Calculated properties

We ran GGA-PBE on rhombohedral Ag2 Cu1 O2 in R-3m and found that its N(E) within ~0.2 eV of E_F is 0.797 states/eV per atom. When PbZn2PSb in P4mm (at 4 GPa) is calculated with GGA-PBE, the N(E) within ~0.2 eV of E_F is 0.407 states/eV per atom. When orthorhombic Ir1 O4 Ru1 in Cmmm (biaxial ε_∥ = -1.5%, (100) plane) is calculated with r2SCAN meta-GGA, the N(E) within ~0.2 eV of E_F is 0.428 states/eV per atom, the E(ε) − E(0) is 11.10 meV/atom and the average in-plane stress (tensile positive) is -11.26 GPa. We ran GGA-PBE on tetragonal Nb1 O6 Ru1 Sr2 in I4/m (biaxial ε_∥ = +0.8%, (001) plane) and found that its N(E) within ~0.2 eV of E_F is 0.320 states/eV per atom, its spin polarization ratio near the Fermi energy is -81.21 % and its largest local magnetic moment (spin contribution) is 0.792 μB. When cubic hafnium nitride (HfN) in F-43m (biaxial ε_∥ = +1.2%, (001) plane) is calculated with PW91, the N(E) within ~0.2 eV of E_F is 0.333 states/eV per atom, the average Fermi velocity is 7.245 10⁵ m/s, the E(ε) − E(0) is 3.872 meV/atom and the average in-plane stress (tensile positive) is 3.533 GPa. When tetragonal erbium niobate (ErNbO4) in I-4m2 is calculated with GGA-PBEsol (remark: doubtful: the average over energy may be far from the value at the Fermi level itself, and can even change the other way), the N(E) within ~0.2 eV of E_F is 1.067 states/eV per atom. We ran GGA-PBE on trigonal Al1 As1 In2 Sb2 in P3m1 (biaxial ε_∥ = +1.6%, (0001) plane) (remark: doubtful) and found that its N(E) within ~0.2 eV of E_F is 0.053 states/eV per atom. When orthorhombic ordered Zr0.5Ti0.5N in Pmmn is calculated with r2SCAN meta-GGA, the N(E) within ~0.2 eV of E_F is 0.322 states/eV per atom. When Ta3W2N5 in Amm2 (on the lattice of Ta3Nb2N5) is calculated with optB88-vdW, the N(E) within ~0.2 eV of E_F is 0.380 states/eV per atom. We ran PW91 on rhombohedral ordered In0.5Ga0.5P0.5Sb0.5 in R3m and found that its N(E) within ~0.2 eV of E_F is 0.159 states/eV per atom and its average Fermi velocity is 3.623 10⁵ m/s. When MgCu2-type SrAl2 in Fd-3m is calculated with GGA-PBE, the N(E) within ~0.2 eV of E_F is 0.494 states/eV per atom. We ran GGA-PBE on a sheet of Br1 Ni1 S1 (+6% uniaxial strain along the shortest lattice vector) and found that its N(E) within ~0.2 eV of E_F is 0.658 states/eV per atom. We ran GGA-PBEsol on B2 CaCd in Pm-3m and found that its N(E) within ~0.2 eV of E_F is 0.640 states/eV per atom, its average Fermi velocity is 7.037 10⁵ m/s, its intraband plasma frequency ω_p (isotropic average) is 6.138 eV and its ρ × λ (directional average) is 10.72 10⁻¹⁶ Ω m². We ran DFT-LDA on hexagonal Cl2 P2 Sc1 Ta1 in P-6m2 and found that its N(E) within ~0.2 eV of E_F is 0.582 states/eV per atom. When TiWO5 in Pm is calculated with GGA-PBEsol, the N(E) within ~0.2 eV of E_F is 0.088 states/eV per atom. We ran rSCAN on Cd3BiNAs2 in P-6m2 (at 6 GPa) and found that its N(E) within ~0.2 eV of E_F is 0.158 states/eV per atom. When δ-tungsten carbide is calculated with DFT-LDA, the N(E) within ~0.2 eV of E_F is 0.147 states/eV per atom, the intraband plasma frequency ω_p (isotropic average) is 3.357 eV, the ω_p (basal plane) is 3.402 eV, the c-axis Drude plasma frequency is 3.266 eV, the ρ × λ (directional average) is 24.28 10⁻¹⁶ Ω m² and the in-plane ρ_0 × λ (⊥ c) is 22.99 10⁻¹⁶ Ω m². We ran TPSS on cubic Ni3 Pt1 in Pm-3m (constrained to the Ni3Fe lattice) and found that its N(E) within ~0.2 eV of E_F is 1.456 states/eV per atom, its spin polarization ratio near the Fermi energy is -55.22 % and its largest local magnetic moment (spin contribution) is 0.579 μB. We ran GGA-PBE on tetragonal ordered Cd0.5Mg0.5Se0.5Te0.5 in P4/mmm and found that its N(E) within ~0.2 eV of E_F is 0.144 states/eV per atom and its average Fermi velocity is 4.910 10⁵ m/s. We ran GGA-PBE on tetragonal Mn1 Si2 Sr1 in I4/mmm and found that its N(E) within ~0.2 eV of E_F is 0.656 states/eV per atom, its spin polarization ratio near the Fermi energy is -29.54 % and its largest local magnetic moment (spin contribution) is 2.203 μB. When C15b Laves phase MgCu4Sn (at 8 gigapascals) is calculated with GGA-PBEsol (remark: doubtful), the N(E) within ~0.2 eV of E_F is 0.138 states/eV per atom. We ran r2SCAN meta-GGA on orthorhombic Al8 Ca1 Y1 in Cmmm and found that its N(E) within ~0.2 eV of E_F is 0.532 states/eV per atom. We ran r2SCAN meta-GGA on TiMoN2 in P63/mmc and found that its N(E) within ~0.2 eV of E_F is 0.581 states/eV per atom. We ran PBE+U on rhombohedral La2 Mg1 Mo1 O6 in R-3 and found that its N(E) within ~0.2 eV of E_F is 0.449 states/eV per atom, its spin polarization ratio near the Fermi energy is 100 % and its largest local magnetic moment (spin contribution) is 1.802 μB.